Computed values

Formula; Space group; Method; Static refractive index n(0); Electronic dielectric constant; Refractive index at 589 nm; Zero-frequency electronic birefringence Δn(0); Birefringence (λ = 589 nm); Abbe's number
Li₂AgCrCl₆; R3, No. 146; r2SCAN+U shifted to the HSE06 gap; 1.93; 3.72; 2.01; 0.014; 0.020; 13